tetragonal Be4Te3Se in P-4m2, no. 115 was studied in r2SCAN+rVV10, where its crystallographic density Dx equals 4.92 g cm⁻³, its formation energy with respect to competing phases equals 28 meV/atom and its cohesive energy per atom equals 3.77 eV per atom. triclinic Ag16Ge7O21(CO3) in P1, no. 1 (without spin polarization) was studied in DFT-HSE06, where its E_form equals -0.8 eV per atom.